Within MACE-MPA-0 (machine-learned potential), SrPt2CuSi2 (P-3m1) is found to have a second-order elastic constant C44 of 24.26 GPa, a Hill-averaged Poisson ratio of 0.391, a v_L (polycrystal) of 3.824 km s⁻¹, a shear sound speed (polycrystalline) of 1.617 km s⁻¹ and a θ_D from elastic constants of 205.8 K.
AuCu4Mg4 (I4/mmm) was studied in SevenNet-l3i5 (machine-learned potential), where its second-order elastic constant C44 equals 39.50 GPa, its highest phonon frequency at q = 0 for the cell used in the calculation equals 357.8 cm-1, its Hill-averaged Poisson ratio equals 0.371, its v_L (polycrystal) equals 4.101 km s⁻¹, its shear sound speed (polycrystalline) equals 1.855 km s⁻¹ and its θ_D from elastic constants equals 248.3 K.
Within EAM (force field), Ag2Cu3 (R-3m) is found to have a second-order elastic constant C44 of 36.46 GPa, a Hill-averaged Poisson ratio of 0.349, a v_L (polycrystal) of 4.640 km s⁻¹, a shear sound speed (polycrystalline) of 2.234 km s⁻¹ and a θ_D from elastic constants of 309.5 K.
Within SevenNet-0 (machine-learned potential), Sr2AgCuO4 (P4/mmm) is found to have a second-order elastic constant C44 of 29.31 GPa, a Hill-averaged Poisson ratio of 0.282, a v_L (polycrystal) of 4.984 km s⁻¹, a shear sound speed (polycrystalline) of 2.746 km s⁻¹ and a θ_D from elastic constants of 373.7 K.